Calculated properties

Task: estimate the r2SCAN meta-GGA result for RbSrLa(PO4)2 [P64].
Answer: theoretical density 4.19 g/cm3, ΔE vs. competing phases -3 meV atom⁻¹ and E$_{coh}$ 5.85 eV/atom

Q: What does r²SCAN+rVV10 give for Al$_{5}$Cd$_{2}$LiTe$_{10}$ [P1]?
A: The theoretical density is 4.78 g/cm3, the ΔE vs. competing phases is 6 meV atom⁻¹ and the E$_{coh}$ is 3.28 eV/atom.

Task: estimate the r2SCAN meta-GGA result for Ti$_{3}$BaO$_{7}$ [P2$_{1}$/m].
Answer: theoretical density 4.69 g/cm3, ΔE vs. competing phases 32 meV atom⁻¹ and E$_{coh}$ 6.63 eV/atom
Experimentally, Ti3BaO7 (phase not stated) has a density of 4.7 g/cm³ (pycnometric).

Task: estimate the r2SCAN meta-GGA result for W$_{2}$PtMgY$_{2}$O$_{12}$ [P2$_{1}$].
Answer: theoretical density 7.52 g/cm3, ΔE vs. competing phases 44 meV atom⁻¹ and E$_{coh}$ 6.27 eV/atom

Task: estimate the r2SCAN meta-GGA result for Al$_{2}$CuPN$_{4}$ [Pmn2$_{1}$].
Answer: theoretical density 4.24 g/cm3, ΔE vs. competing phases -46 meV atom⁻¹ and E$_{coh}$ 5.20 eV/atom

Q: What does r2SCAN meta-GGA give for Lu2TaC2Sb [P63/mmc]?
A: The theoretical density is 11.52 g/cm3, the ΔE vs. competing phases is 115 meV atom⁻¹, the E$_{coh}$ is 6.52 eV/atom and the electronic density of states at the Fermi level N(E$_{F}$) is 0.32 per eV per atom.

Task: estimate the r2SCAN meta-GGA result for TiSiAs [Pnma].
Answer: theoretical density 5.28 g/cm3, ΔE vs. competing phases 85 meV atom⁻¹, E$_{coh}$ 4.70 eV/atom and electronic density of states at the Fermi level N(E$_{F}$) 0.50 per eV per atom

Q: What does r2SCAN meta-GGA give for SnGeTeSe [P6$_{3}$mc]?
A: The theoretical density is 5.52 g/cm3, the ΔE vs. competing phases is 17 meV atom⁻¹ and the E$_{coh}$ is 3.22 eV/atom.